First-principles data

[r2SCAN on r2SCAN+rVV10 geometries] adsorbate-free Mo(110), N atom (in C4H12N2Ti; bonded to 2 C and Ti, and to Mo of the surface) of the adsorbed product of the step Ti(NMe2)3* → Ti(NMe2)2* + NMe2* (earlier: Ti(NMe2)4 dissociates at its bond to NMe2), coverage 0.89 per nm² (remark: the product may have lower forms): Bader atomic charge q(N) in the electronic ground state = -1.28 e, Bader charge of N with the core hole (hole charge included) = -1.23 e, screening electrons gained by the adsorbate with the core hole (Bader count, which overstates charge transfer) = 0.70
[r2SCAN on r2SCAN+rVV10 geometries] F-terminated amorphous HfO2 (6.7 F nm⁻²), N atom (bonded to N) of intact adsorbed N2O, coverage 0.84 per nm² (remark: one small patch, and a learned potential made the glass; the surface is metastable, as it has a lower form; less sure, as electrons probably drifted into a level that the hole pulls down): Bader charge of N with the core hole (hole charge included) = -0.21 e, screening electrons gained by the adsorbate with the core hole (Bader count, which overstates charge transfer) = 0.34
[r2SCAN on r2SCAN+rVV10 geometries] α-cristobalite SiO2(101) with 2.4 OSiMe3 and 2.4 OH per nm², N atom (in a molecule with no bond to the surface; bonded to 2 C and Sn; accepting an H bond from O) of intact adsorbed Sn(NMe2)4, coverage 0.61 per nm² (remark: one of several forms of this termination; at best metastable, as a reacted form is lower): Bader atomic charge q(N) in the electronic ground state = -1.25 e, Bader charge of N with the core hole (hole charge included) = -1.19 e, screening electrons gained by the adsorbate with the core hole (Bader count, which overstates charge transfer) = 0.11
[r2SCAN on r2SCAN+rVV10 geometries] bare Ge(100) in the p(2×2) buckled-dimer reconstruction, N atom (bonded to 2 C and Hf; one of 2 alike) of intact adsorbed Hf(NMe2)4, coverage 0.78 per nm²: Bader atomic charge q(N) in the electronic ground state = -1.26 e, Bader charge of N with the core hole (hole charge included) = -1.19 e, screening electrons gained by the adsorbate with the core hole (Bader count, which overstates charge transfer) = 0.30
[r2SCAN on r2SCAN+rVV10 geometries] bare (0001)-oriented β-Si3N4 surface, surface N atom (bonded to 2 Si, and to Si of the adsorbate; 0.2 Å below the adsorbate-free surface's top heavy atom; N-Si 1.73 to 1.74 Å, N-adsorbate Si 1.76 Å) beside reacted Si2H6 (split into SiH2 (on N and Si), H (on Si) and SiH3 (on N and Si)), coverage 0.67 per nm² (remark: the surface is metastable, as it has a lower form; other products may be lower): Bader atomic charge q(N) in the electronic ground state = -2.30 e, Bader charge of N with the core hole (hole charge included) = -1.72 e
[r2SCAN on r2SCAN+rVV10 geometries] Si0.5Ge0.5(100) slab with one Si-bound OH and one Ge-bound H per dimer, alternating between the two sides of the row, N atom (in C8H26N4Sn; bonded to 2 C and Sn) of reacted Sn(NMe2)4 (turned into C8H26N4Sn (with H2 from the slab, on Ge)), coverage 0.82 per nm² (remark: one random arrangement of the alloy; other products may be lower): Bader atomic charge q(N) in the electronic ground state = -1.29 e, Bader charge of N with the core hole (hole charge included) = -1.20 e, screening electrons gained by the adsorbate with the core hole (Bader count, which overstates charge transfer) = 0.29
[r2SCAN on r2SCAN+rVV10 geometries] hydroxylated (0001) surface of wurtzite ZnO with 5.6 bridging OH groups per nm², N atom (bonded to 2 C, and to Zn of the surface) of intact adsorbed pyridine, coverage 0.92 per nm² (remark: the slab has an unscreened polarization field; a bond of the surface opens; less sure, as electrons probably drifted into a level that the hole pulls down): Bader charge of N with the core hole (hole charge included) = -1.23 e, screening electrons gained by the adsorbate with the core hole (Bader count, which overstates charge transfer) = 0.43
[r2SCAN on r2SCAN+rVV10 geometries] hydroxylated MgO(111) surface with 13.1 bridging OH groups per nm², N atom (bonded to 2 C and Hf; accepting an H bond from O; one of 3 alike) of intact adsorbed Hf(NMe2)4, coverage 1.09 per nm²: Bader atomic charge q(N) in the electronic ground state = -1.28 e, Bader charge of N with the core hole (hole charge included) = -1.20 e, screening electrons gained by the adsorbate with the core hole (Bader count, which overstates charge transfer) = 0.12, max–min spread in initial-state N 1s chemical shifts among like atoms = 0.18 eV
[r2SCAN] one nitrogen atom introduced into the amorphous W4N structure, in one cell, at the most stable site, with nearby atoms W 2.03, W 2.06, W 2.13, W 2.14, W 2.16 Å away (remark: a learned potential made the glass): atoms-in-molecules (AIM) net charge on the N atom = -1.54 e, approximate partial atomic volume of nitrogen = 5.0 Å^3, Δr_max over all host atoms (found for N) = 0.78 Å
[r2SCAN] wurtzite GaN (P6_3mc), Ta_i center, charge +3, atom: N with 1 Ta at 1.97 Å and 3 Ga at 1.98 to 1.99 Å, 2.0 Å from the defect (remark: metastable, as the same atoms form a lower defect): ground-state q_Bader(N) = -1.59 e, N Bader charge variation ΔQ with respect to the perfect lattice = 0.02 e
[r2SCAN on r2SCAN+rVV10 geometries] bare (100) face of TiN, surface N atom (bonded to 5 Ti, and to Ta of the adsorbate; 0.1 Å above the adsorbate-free surface's top heavy atom) beside intact adsorbed TaF5, coverage 0.86 per nm²: Bader atomic charge q(N) in the electronic ground state = -1.83 e, Bader charge of N with the core hole (hole charge included) = -1.53 e
[r2SCAN] one nitrogen atom introduced into the amorphous Ru70Ta30 structure, in one cell, at the highest saddle of the easiest endless path, with nearby atoms Ru 1.94, Ru 2.00, Ru 2.00, Ta 2.27, Ta 2.46, Ta 2.60 Å away (remark: a learned potential made the glass): atoms-in-molecules (AIM) net charge on the N atom = -1.19 e, approximate partial atomic volume of nitrogen = 5.4 Å^3, Δr_max over all host atoms (found for Ru) = 0.55 Å
[r2SCAN] wurtzite AlN, Ga_Al–V_Al center, charge -3, atom: N with 3 Al at 1.78 to 1.80 Å, 2.1 Å from the defect: ground-state q_Bader(N) = -2.34 e, N Bader charge variation ΔQ with respect to the perfect lattice = 0.07 e
[r2SCAN] h-BN (P63/mmc), Mg on B's site next to Mg on B's site, at the measured lattice, charge -2: QTAIM charge of a single N atom 1.2 Å away from the defect centre = -2.23 e, QTAIM charge of a single B atom 2.0 Å away from the defect centre = 2.20 e, QTAIM charge of a single N atom 2.2 Å away from the defect centre = -2.23 e, QTAIM charge of a single N atom 2.3 Å away from the defect centre = -2.21 e, QTAIM charge of a single B atom 2.5 Å away from the defect centre = 2.25 e, QTAIM charge of a single N atom 2.7 Å away from the defect centre = -2.22 e
[r2SCAN on r2SCAN+rVV10 geometries] clean anatase-TiO2(101) slab, N atom (bonded to N and O) of intact adsorbed N2O, coverage 0.86 per nm² (remark: less sure, as electrons probably drifted into a level that the hole pulls down): Bader charge of N with the core hole (hole charge included) = -0.33 e, screening electrons gained by the adsorbate with the core hole (Bader count, which overstates charge transfer) = 0.32
[r2SCAN on r2SCAN+rVV10 geometries] clean (100) facet of the cubic polymorph of TaN (distorted structure), surface N atom (bonded to 4 Ta, and to Si of the adsorbate; 0.2 Å above the adsorbate-free surface's top heavy atom) beside intact adsorbed SiH(NMe2)3, coverage 0.65 per nm² (remark: the thin slab distorts; the surface is metastable, as it has a lower form): Bader atomic charge q(N) in the electronic ground state = -1.82 e, Bader charge of N with the core hole (hole charge included) = -1.52 e
[r2SCAN] W2C (P-31m), interstitial N, most stable site, N takes a site of C and pushes that atom out, N next to 6 W, host C displaced off the lattice sites: QTAIM atomic charge q(N) = -1.65 e, volume of the N atom's Bader basin = 8.7 Å^3
[r2SCAN on r2SCAN+rVV10 geometries] clean monoclinic ZrO2(-111) slab, N atom (in C4H10N; bonded to 2 C, and to Zr of the surface) of reacted Ta(NtBu)(NEt2)3 (split into C12H29N3Ta (on O and Zr) and C4H10N (on Zr)), coverage 0.56 per nm² (remark: other products may be lower): Bader atomic charge q(N) in the electronic ground state = -1.27 e, Bader charge of N with the core hole (hole charge included) = -1.20 e, screening electrons gained by the adsorbate with the core hole (Bader count, which overstates charge transfer) = 0.29
[r2SCAN on r2SCAN+rVV10 geometries] bare Cu(111), N atom (in C2H6N; bonded to 2 C, and to 2 Cu of the surface) of the adsorbed product of the step Ta(NMe2)5 → Ta(NMe2)4* + NMe2*, coverage 1.14 per nm² (remark: the product may have lower forms; the hole is probably overscreened in this small cell): Bader charge of N with the core hole (hole charge included) = -1.15 e, screening electrons gained by the adsorbate with the core hole (Bader count, which overstates charge transfer) = 0.63
[r2SCAN] sinoite (N2OSi2), N_O–N_O center, charge +2: QTAIM charge of a single N atom 0.0 Å away from the defect centre = -0.84 e, QTAIM charge of a single N atom 1.3 Å away from the defect centre = -0.90 e, mean Bader charge on 2 Si atoms at 2.0 Å from the defect centre = 3.05 e, mean Bader charge on 2 N atoms at 2.5 Å from the defect centre = -2.30 e, mean Bader charge on 2 Si atoms at 2.7 Å from the defect centre = 3.05 e, mean Bader charge on 2 N atoms at 2.7 Å from the defect centre = -2.27 e
[r2SCAN] Si2Ti (Cmcm), N_i diffusion, at the highest saddle for diffusion within the (010) plane, N next to 3 Si and 1 Ti: QTAIM atomic charge q(N) = -2.23 e, volume of the N atom's Bader basin = 11.4 Å^3
[r2SCAN on r2SCAN+rVV10 geometries] adsorbate-free Ir(111), N atom (bonded to 2 H and C, and to Ir of the surface) of intact adsorbed MeNH2, coverage 0.98 per nm²: Bader atomic charge q(N) in the electronic ground state = -1.13 e, Bader charge of N with the core hole (hole charge included) = -1.27 e, screening electrons gained by the adsorbate with the core hole (Bader count, which overstates charge transfer) = 0.48